First-principles data

[BEEF-vdW] GaSb (space group #166), +2% uniaxial deformation along [0001]: density of states within about 0.2 eV of the Fermi energy = 0.063 states/eV per atom, strain energy per atom = 2.857 meV per atom, σ (uniaxial, tension positive) = 1.518 GPa
[GGA-PBEsol] ZrAg2In4 (space group #123): density of states within about 0.2 eV of the Fermi energy = 0.317 states/eV per atom, VRH shear modulus G = 39.40 GPa, VRH Young's modulus = 102.2 GPa, c11 = 140.3 GPa, c12 = 39.23 GPa, c13 = 65.41 GPa
[GGA-PBEsol] GeSi8C (space group #160): density of states within about 0.2 eV of the Fermi energy = 0.087 states/eV per atom
[HSE] Sc2Sn (space group #139): density of states within about 0.2 eV of the Fermi energy = 1.159 states/eV per atom, mean Fermi speed = 2.976 10⁵ m/s
[GGA-PBEsol] Ru, ε = +3% along [11-20], all other strain components zero: density of states within about 0.2 eV of the Fermi energy = 0.816 states/eV per atom, mean Fermi speed = 6.387 10⁵ m/s, strain energy per atom = 21.57 meV per atom, σ (uniaxial, tension positive) = 16.43 GPa
[AM05] AgAlGe (space group #216): density of states within about 0.2 eV of the Fermi energy = 0.232 states/eV per atom, mean Fermi speed = 8.324 10⁵ m/s
[TM] ZrNbW2Ge2 (space group P4mm): density of states within about 0.2 eV of the Fermi energy = 0.661 states/eV per atom
[MS-B86bl] Mo2NiAl3 (space group #166): density of states within about 0.2 eV of the Fermi energy = 0.483 states/eV per atom
[r²SCAN] Ti3Ru4Ta (space group #47): density of states within about 0.2 eV of the Fermi energy = 0.368 states/eV per atom
[r2SCAN-L] Sc3GaO (space group #221): density of states within about 0.2 eV of the Fermi energy = 0.626 states/eV per atom
[HISS] SbRh3 (space group #221), +1.2% biaxial strain parallel to (001): density of states within about 0.2 eV of the Fermi energy = 0.211 states/eV per atom, mean Fermi speed = 5.128 10⁵ m/s, strain energy per atom = 5.269 meV per atom, mean in-plane normal stress in the tension-positive convention = 4.708 GPa
[r²SCAN] W3VN4 (space group Pm): density of states within about 0.2 eV of the Fermi energy = 0.505 states/eV per atom
[r²SCAN] Ba2Co2RhAuB4 (space group C222): density of states within about 0.2 eV of the Fermi energy = 0.399 states/eV per atom
[GGA-PBEsol] Cu4SSeTe2 (space group #156), +3% (10-10) biaxial strain, out-of-plane dimension fixed: density of states within about 0.2 eV of the Fermi energy = 0.757 states/eV per atom, strain energy per atom = 18.41 meV per atom, mean in-plane normal stress in the tension-positive convention = 4.318 GPa
[r2SCAN+SOC] AuSnIn2 (space group #6): density of states within about 0.2 eV of the Fermi energy = 0.374 states/eV per atom, mean Fermi speed = 9.150 10⁵ m/s
[GGA-PBEsol] TaPt2 (space group #71), at 12 gigapascals: density of states within about 0.2 eV of the Fermi energy = 0.475 states/eV per atom, mean Fermi speed = 6.593 10⁵ m/s
[MS2] ScCo2In (space group #225): density of states within about 0.2 eV of the Fermi energy = 0.305 states/eV per atom, mean Fermi speed = 2.411 10⁵ m/s
[r²SCAN] SrPdZn3 (space group #107): density of states within about 0.2 eV of the Fermi energy = 0.424 states/eV per atom, orientationally averaged unscreened plasma frequency = 5.785 eV, unscreened plasma energy in the basal plane = 6.254 eV, Drude plasma energy ħω_p along the c axis = 4.708 eV, ρ_0λ averaged over transport directions = 12.38 10⁻¹⁶ Ω m², resistivity–mean free path product in the basal plane = 10.60 10⁻¹⁶ Ω m²
[r²SCAN] CsCdBi (space group P4/nmm): density of states within about 0.2 eV of the Fermi energy = 0.098 states/eV per atom
[MS1] MnF3 (space group #221): density of states within about 0.2 eV of the Fermi energy = 0.134 states/eV per atom, spin polarisation near the Fermi level = 100 %, maximum local spin moment = 3.807 Bohr magnetons; vs measured: MnF3 (monoclinic, C2/c): ordered moment = 4 μB (for Mn, 4.2 K)
[r²SCAN] Ta4GaC2As (space group #187): density of states within about 0.2 eV of the Fermi energy = 0.287 states/eV per atom
[DFT-LDA] SrCaSi4 (space group P-3m1): density of states within about 0.2 eV of the Fermi energy = 0.225 states/eV per atom
[HISS+SOC] Sc2Si3 (space group #44), fixed Y2Si3 cell: density of states within about 0.2 eV of the Fermi energy = 0.293 states/eV per atom
[WC] Zr2NbMoN4 (space group Pmm2): density of states within about 0.2 eV of the Fermi energy = 0.449 states/eV per atom
[vdW-DF2] RuIr7 (space group #225) (remark: doubtful): density of states within about 0.2 eV of the Fermi energy = 0.982 states/eV per atom
[HSE] B1 AlP: density of states within about 0.2 eV of the Fermi energy = 0.246 states/eV per atom, mean Fermi speed = 6.892 10⁵ m/s
[GGA-PBEsol] TiNbMo4 (space group #216): density of states within about 0.2 eV of the Fermi energy = 0.811 states/eV per atom, VRH shear modulus G = 61.64 GPa, VRH Young's modulus = 169.4 GPa, c11 = 288.9 GPa, c12 = 191.0 GPa, c44 = 71.94 GPa
[TM] LaZnAl (space group Imm2): density of states within about 0.2 eV of the Fermi energy = 0.541 states/eV per atom
[r²SCAN] Zr4GaGeC2 (space group #187): density of states within about 0.2 eV of the Fermi energy = 0.335 states/eV per atom
[GGA-PBEsol] Hg2Cu3 (space group #12): density of states within about 0.2 eV of the Fermi energy = 0.299 states/eV per atom, VRH shear modulus G = 27.63 GPa, VRH Young's modulus = 76.92 GPa, Poisson's ratio (Voigt–Reuss–Hill average) = 0.392, longitudinal wave speed c_L in a polycrystal = 3.442 km/s, v_t (polycrystal) = 1.451 km/s
[BEEF-vdW] ScNb2Si (space group P4/mmm), on the lattice of ScNb2Al: density of states within about 0.2 eV of the Fermi energy = 0.887 states/eV per atom
[GGA-PBEsol] Ti6SnTe2 (space group #189): density of states within about 0.2 eV of the Fermi energy = 1.302 states/eV per atom, spin polarisation near the Fermi level = 9.18 %, maximum local spin moment = 0.169 Bohr magnetons